{"formula": "rhombohedral Nb2Pb3O8", "sg": "R-3m", "xc": "r2SCAN", "electron effective mass [m_0]": 1.65}
{"formula": "orthorhombic CaBa5As6", "sg": "Amm2", "xc": "r2SCAN", "electron effective mass [m_0]": 0.29}
{"formula": "rhombohedral ZrBrCl", "sg": "R3m", "case": "nanosheet, 1 layer", "xc": "rVV10", "electron effective mass [m_0]": 0.89}
{"formula": "rhombohedral TiZrMg2O6", "sg": "R3", "xc": "N12", "electron effective mass [m_0]": 5.21}